Simulation summary

gaseous La(SH) (name: (sulfanyl)lanthanum) was studied in ωB97M-V//ωB97X-D3(BJ) (remark: spin-contaminated; not a one-electron transition, so may not be a spectrum's first strong band), where its weight of La-centered 5d orbitals in the vertical-ionization hole orbital equals 20 %.